formula & space group & case & theory & remark & result \\
\hline
hydroxylated ($\bar{1}$11) surface of monoclinic ZrO$_2$ with 4.5 bridging OH groups per nm² & - & surface O atom (bonded to Zr, and to S of the adsorbate; accepting an H bond from Cl; 0.4 Å above the adsorbate-free surface's top heavy atom) beside reacted SOCl2 (split into OS (on O and Zr), HCl (with H from the slab, on Zr) and Cl (on Zr)), θ = 0.75 nm⁻² & r2SCAN ΔSCF on r2SCAN+rVV10 geometries & its lab check passed, but had no case like this; other products may be lower & binding energy E$_b$ of the oxygen 1s level with respect to the vacuum level of the surface without adsorbates (calibrated to one measured line) 536.64 eV; oxygen 1s core-electron binding energy shift (ΔCEBE) from the same level in the substrate 1.98 eV; ΔBE_initial(O 1s) vs. substrate peak 1.36 eV; final-state relaxation term in BE(O 1s) − BE(substrate O 1s) 0.62 eV \\
surface-hydroxylated m-HfO$_2$($\bar{1}$11) (2.3 OH_t and 2.3 OH_br per nm²) & - & C atom (in C8H19HfO3; bonded to 3 H and C; one of 6 alike) of the adsorbed product of the step O-Hf(OtBu)3* + H2O → O-Hf(OH)(OtBu)2* + tBuOH (earlier: Hf(OtBu)4 binds at O-H and loses OtBu as tBuOH), θ = 0.76 nm⁻² & HSE06 ΔSCF on r2SCAN+rVV10 geometries & its lab check passed, but had no case like this; the product may have lower forms & binding energy E$_b$ of the carbon 1s level with respect to the vacuum level of the surface without adsorbates (calibrated to one measured line) 290.35 eV \\
orthorhombic antipolar Hf$_{0.5}$Zr$_{0.5}$O$_2$ (space group No. 61, Pbca) containing barium on 6.25% of its cation sites and charge-balancing oxygen vacancies on 3.12% of its O sites & - & coherent with the (001) plane of the polar phase at +2% biaxial strain, in its own most stable orientation, one SQS supercell (Hf$_{15}$Zr$_{15}$Ba$_2$O$_{62}$) & r²SCAN & not checked against measurements & pseudocubic short-axis length 4.975 Å; median of the three pseudocubic lattice parameters 5.152 Å; pseudocubic long-axis length 5.419 Å \\
NH$_2$O⁻-induced rupture of the Ge–H bond of GeH$_3$-H in aqueous media & - & 3 extra explicit H2O, [etchant] = 1 M, direct, adduct-free alternative to the lowest pathway found & ωB97M-V/SMD//B3LYP-D4 & this method missed its lab check; ωB97M-V's barriers for Ge and SiGe are far above those from measured etch rates & free energy of activation ΔG$_{act}$ (25 °C, max. rise from reactants or any prior minimum) 129.0 kJ/mol \\
reduced-density amorphous InGaZnO$_4$ (ρ = 5.24 g cm⁻³) & - & H atom (neighbours Zn at 1.56 Å (which has 2 O), Zn at 1.99 Å (4 O); nearest O at 2.50 and 2.64 Å) at an O vacancy with one H 2.5 Å away (charge 0; as H on metal; the missing O was bonded to 1 Ga and 2 Zn; the metals nearest to the vacant site are Ga at 1.7 Å, Zn at 1.8 Å, Zn at 2.2 Å, Ga at 3.5 Å and Zn at 3.6 Å) & r²SCAN & not checked against measurements; a learned potential made the glass; this form is never the stable one in HSE06 & A$_{iso}$(¹H) 75.5 MHz; principal value of A(¹H) with the smallest magnitude 73.3 MHz; ¹H hyperfine interaction along the principal axis of second-strongest coupling 73.7 MHz; ¹H HFCC (largest-magnitude principal component) 79.4 MHz \\
[Cr(CH$_3$N$_5$)$_2$(OH)$_2$(H$_2$O)$_2$]+ in water & - & octahedral, quartet, ligand bound by 2 ring N, protonated at ring N ×2; ligand, in any protonation state: 5-aminotetrazolate & ωB97M-V/SMD//B3LYP-D4 with 12 explicit outer waters & - & net IAO charge on the outer-sphere waters 0.18 e \\
Mo(110), with half a layer of O in threefold hollows (2×1) & - & In atom (in C2H6In; bonded to 2 C, and to 2 O of the surface) of the adsorbed product of the step InMe3 → InMe2* + Me*, coverage 0.89 per nm² & PBEsol ΔSCF on r2SCAN+rVV10 geometries & its lab check passed, but had no case like this; its calibration, in a metal, may not carry over; the product may have lower forms & E$_B$(In 3d5/2) (E$_F$ = 0, calibrated to one experimental line) 445.08 eV \\
C & Fd-3m & Y on C's site, charge +2, spin 3/2, about C3v symmetry, nucleus: C with 4 C at 1.52 to 1.54 Å, 3.62 Å from the atom with the most spin, mean of 3 alike & r2SCAN on HSE06 geometries & the ground state is unsure & site spin magnetisation (Voronoi-cell integration) 0.016 electrons \\
Sb cluster with 5 atoms on Pt(111) & - & most stable 3D or vertical isomer & r2SCAN+rVV10 & the program warned about an electronic state & shortest Sb-Sb internuclear distance in the cluster 3.01 Å; min. distance to a surface platinum atom 2.58 Å; total Bader charge of the cluster 2.40 e; Hirshfeld net spin population N↑ − N↓ of the cluster 0.0 μB; E$_{adh}$ (vs. isolated cluster at its as-adsorbed geometry, positive if bound) 12.90 eV \\
gallium nitride & - & interstitial Fe atom, total magnetization (μB): 5 for q = +3, 4 for q = +2 & HISS & such barriers missed their lab check, and real ones can be far lower & classical hole-capture energy barrier from the crossing of the configuration-coordinate curves, initial charge +2 0.07 eV; non-radiative hole-capture barrier by Marcus theory, starting from charge state +2 0.07 eV \\
elementary step Ir(CH$_2$CHCH$_2$)(CO)$_3$* → Ir(CO)$_3$* + CH$_2$CHCH$_2$* on Ir(111) in the presence of 3.1 preadsorbed CH$_2$CHCH$_2$ per nm² & - & 1.61 nm² of surface per periodic cell & harmonic transition-state theory on r2SCAN+rVV10//rev-vdW-DF2 & the same calculation in rev-vdW-DF2 missed its lab check on clean surfaces' barriers; the barrier may be far too high, as the path may not begin at the reactant's lowest pose; may be too fast, as any rise to the separated fragments isn't counted & base-10 logarithm of the reaction probability per incident gas molecule at 300 °C, if not blocked by the layer 0.0 \\
Cl on O's site in amorphous Ga-Zn oxide (Ga:Zn = 5:1) & - & at an O site originally bonded to Ga at 1.85 Å, Ga at 1.85 Å, Ga at 1.89 Å, Fermi level at the conduction band minimum, against ½Cl2 and ½O2 & DD-PBE0 & a learned potential made the glass; not checked against measurements; one site in one model; a lower form of another sort isn't counted & E$_{form}$, charge state +1 4.40 eV \\
polar orthorhombic (Pca21) HfO$_2$ with Y on 12.5% of the cation sites and compensating vacancies on 3.12% of the O sites, with the dopants filling adjacent cation planes in turn, normal to the polar phase's b axis & - & unstrained Hf$_{28}$Y$_4$O$_{62}$ supercell & HSE & not checked against measurements & a-axis length 5.245 Å; cell length b 5.084 Å; unit-cell edge c 5.105 Å \\
amorphous indium zinc oxide with an atomic In:Zn ratio of 1:2 & - & Zn atom (bonded to 4 O at 1.96 to 2.01 Å) (the higher in coupling of 2 such), defect-free, melt-quenched sample 6 & r2SCAN with semicore states & such values missed their lab check; a learned potential made the glass & QCC C_Q for Zn-67 34.6 MHz \\
the reactant complex of the gas-phase protolysis CuI + CH3CH(CH3)OH → Cu(CH3CH(CH3)O) + HI & - & singlet & ωB97X-D3(BJ) & - & molar entropy at 298 K and 1 bar referenced to the isolated reactants -147.5 J/(mol K); Hirshfeld partial charge summed over the first reactant's atoms -0.22 e \\
SiO$_2$ on pseudomorphic Si$_{0.75}$Ge$_{0.25}$(001) with the in-plane lattice constant of Si & - & Si dangling bond (backed by two Si and one Ge, a centre of the Pb family) near the interface, 0.9 Å into the Si0.75Ge0.25 from interface 1, total charge 0, reaction: Si• + H2 → Si-H + H & LC-ωPBE & one path at one site in one model; the same calculation in HSE06 missed its lab check & reaction energy referenced to isolated reactants, with the products fully separated 0.94 eV \\